{"compound": "LiBa₄GaSb₄", "space_group": "P2₁", "method": "r2SCAN+rVV10", "D_calc [g cm⁻³]": 4.99, "energy above the lowest-energy combination of other phases [meV/atom]": 41, "cohesive energy per atom [eV atom⁻¹]": 3.55}